Computed values

Within ωB97X-D3(BJ), gaseous Zr(vinyl)(OMe)3⁻ (doublet, anion of: trimethoxo(vinyl)zirconium) (remark: the ion is at best metastable) is found to have a center-to-ligand Zr-C separation of 2.301 Å, a min. Zr-O distance (centre to ligand) of 2.003 Å, a maximum Zr–O distance (central atom to ligand) of 2.018 Å, a smallest angle between Zr–C and Zr–O bonds at the same Zr atom of 89 degrees, a widest C–Zr–O angle of 134 degrees and a θ_min(O–Zr–O) of 101 degrees.